{"compound": "As4 S3 Te3", "space_group": "R3m, No. 160", "method": "PBE+D3(BJ)", "mean atomic volume [Å^3/atom]": 23.2}
{"compound": "S1 Se1 Te2 Zn4", "space_group": "Pmm2, No. 25", "method": "Stillinger-Weber (force field)", "mean atomic volume [Å^3/atom]": 24.9}
{"compound": "Gd1 O3 Y1", "space_group": "P3m1, No. 156", "system": "-2% [1-100] uniaxial strain", "method": "PET-OMat-S+D3(BJ) (machine-learned potential)", "mean atomic volume [Å^3/atom]": 13.8}
{"compound": "Pt1 Se4 V1", "space_group": "C2/m, No. 12", "system": "-0.8% (100) biaxial strain", "method": "PBE+D3(BJ)", "mean atomic volume [Å^3/atom]": 19.8}